Sc4FeRh3 [I4/mmm] by HSE06 (remark: doubtful: it includes the strain energy of another functional's geometry) => ΔE_f -0.86 eV/atom
CoCuIrRh [P3m1] by HSE06 (remark: doubtful: it includes the strain energy of another functional's geometry) => ΔE_f -0.02 eV/atom
Fe₂Mn₂Ni₃ [I4mm] by PBEsol (remark: doubtful) => ΔE_f -0.02 eV/atom
NiPt₂ [I4₁/amd] by r2SCAN => ΔE_f -0.08 eV/atom
B₄HfNb₂ [Immm] by PET-OMAD-S (machine-learned potential) => ΔE_f -0.93 eV/atom
Fe₅Sn [C2/m] by r2SCAN => ΔE_f 0.03 eV/atom
BiCs₆SbTe₆ [R3m] by r2SCAN+rVV10 (remark: doubtful: it includes the strain energy of another functional's geometry) => ΔE_f -0.94 eV/atom
AgIn₂Ni₂ [P3m1] by r2SCAN => ΔE_f -0.06 eV/atom
Nb₅Se₄ [I4/m] by MS0 (remark: doubtful: it includes the strain energy of another functional's geometry) => ΔE_f -0.71 eV/atom
Ga₃La₂N₆Y [C2] by vdW-DF (remark: doubtful: it includes the strain energy of another functional's geometry) => ΔE_f -1.07 eV/atom
IrCoGe2 [P4/mmm] by r2SCAN (remark: doubtful: it includes the strain energy of another functional's geometry) => ΔE_f 0.10 eV/atom
Zr8Au4ZnHg3 [Immm] by PET-OMAD-S (machine-learned potential) => ΔE_f -0.41 eV/atom